Calculated properties

At the r²SCAN level, FeCo3B2 (Fmm2, No. 42) shows a density of 8.053 g/cm³, a mean distance to the nearest neighbour of 2.115 Å, a lattice constant a of 4.141 Å, a lattice constant b of 7.201 Å, a lattice constant c of 7.033 Å and a mean distance from Fe to its 15 nearest neighbours of 2.468 Å.
According to GGA-PBEsol, a bismuth substitutional on selenium in PbB2Se4 (I422, No. 97) (substitution level 1/16) (remark: doubtful: the moment doesn't fit the electron count, so bands are partly filled on this k-mesh) has a net spin moment of the cell of 0.806 μB and a largest spin moment on one atom of 0.120 μB.
According to GGA-PBEsol, an aluminum substitutional on silicon (site 10 of 10) in Sn2Si5 (P1, No. 1) (substitution level 1/20) has a substitution energy of 0.31 eV.
At the r²SCAN level, the (110) facet of CrRu5Al4 (P4/mmm, No. 123) (d_slab = 8.4 Å) shows a net magnetic moment of 0.22 μB per atom.
According to rVV10, a 2D sheet of GeO (germanium monoxide) (Pca2_1, No. 29) (2 ML) has a cleavage energy of 0.39 J/m².
According to HSE, RuTlF6 (R-3m, No. 166) (remark: doubtful) has a hole mass (harmonic mean over directions) of 1.993 m_e.
According to BEEF-vdW, Nb6CoRh (Pm-3, No. 200) has a density of states within about 0.4 eV of the Fermi level of 1.022 states/eV per atom and an energy of mixing from Nb3Rh and Nb3Co in the Pm-3n structure of 3.686 meV/atom.
According to BEEF-vdW, the (001) facet of TaNbGe (Pnma, No. 62) (d_slab = 16.9 Å) has a work function of 4.49 eV.
At the GGA-PBEsol level, Ir4Al (I4/m, No. 87) shows a bulk modulus of 318 GPa.
At the PBEsol+DMFT level, the (100) facet of Mn2Ga5 (P4/mbm, No. 127) (d_slab = 13.0 Å) shows a largest lasting moment of a d shell in the paramagnet of 3.336 μB and a largest instantaneous moment of a d shell of 3.521 μB.
According to LAK, Sb substituting for Ta in AlB2-type TaB2 (P6/mmm) (12.5% Sb) has a density of states within about 0.4 eV of the Fermi level of 0.326 states/eV per atom.
According to rMS-RPBEl, Ca2Ag3In2 (C2/m, No. 12) (remark: doubtful: it includes the strain energy of another functional's geometry) has a formation energy of -0.32 eV per atom.
According to WC, the (001) facet of NaCdAs (Pnma, No. 62) (d_slab = 8.0 Å) has a surface energy of 0.59 J/m².
At the rev-vdW-DF2 level, MnGa2S4 (manganese thiogallate) (R3m, No. 160) shows a net magnetic moment of 0.61 μB per atom.
According to HSE12s, a neutral vanadium-on-tungsten antisite defect in V2W (Fd-3m, No. 227) (24-atom supercell) has a density of states within about 0.4 eV of the Fermi level of 0.386 states/eV per atom.
At the BEEF-vdW level, a 2D sheet of Mo2VSe6 (Cm, No. 8) (1L nanosheet) shows a largest spin moment on one atom of 0.734 μB.